Mg2ZnHgSe4 in Cm by GGA-PBEsol -> mean Hg–neighbor distance (4 nearest neighbors) 2.643 Å, mean Zn–neighbor distance (4 nearest neighbors) 2.472 Å
orthorhombic ordered Zn0.75Hg0.25S0.25Se0.25Te0.5 in Fmm2, orthorhombic by r²SCAN -> mean Hg–neighbor distance (4 nearest neighbors) 2.720 Å
monoclinic ordered Zn0.75Hg0.25S0.5Se0.5 in C2, monoclinic by GGA-PBEsol -> mean Hg–neighbor distance (4 nearest neighbors) 2.585 Å, mean Zn–neighbor distance (4 nearest neighbors) 2.389 Å
Zn3HgGe2Te8 in C2 by GGA-PBEsol -> mean Hg–neighbor distance (4 nearest neighbors) 2.810 Å, mean Zn–neighbor distance (4 nearest neighbors) 2.647 Å
Cd2Zn3Hg3S2Te6 in C2 by r²SCAN -> mean Hg–neighbor distance (4 nearest neighbors) 2.795 Å, mean Zn–neighbor distance (4 nearest neighbors) 2.600 Å
monoclinic ordered Mg0.5Hg0.5Se in Cm, monoclinic by GGA-PBEsol -> mean Hg–neighbor distance (4 nearest neighbors) 2.658 Å
orthorhombic ordered Cd0.5Hg0.5S0.5Se0.25Te0.25 in Amm2, orthorhombic by r²SCAN -> mean Hg–neighbor distance (4 nearest neighbors) 2.673 Å
triclinic Be1 Cd3 Hg1 S5 in P1, triclinic by HSE -> mean Hg–neighbor distance (4 nearest neighbors) 2.564 Å
monoclinic ordered Cd1.5Hg0.5GeTe4 in C2, monoclinic by HSE -> mean Hg–neighbor distance (4 nearest neighbors) 2.845 Å, mean Cd–neighbor distance (4 nearest neighbors) 2.847 Å
monoclinic Cd1 Hg5 S3 Se3 in Cm, monoclinic by r²SCAN -> mean Hg–neighbor distance (4 nearest neighbors) 2.625 Å, mean Cd–neighbor distance (4 nearest neighbors) 2.616 Å
triclinic ordered Ba2Zn0.25Hg0.75O3 in P1, triclinic by HSE -> mean Hg–neighbor distance (4 nearest neighbors) 2.243 Å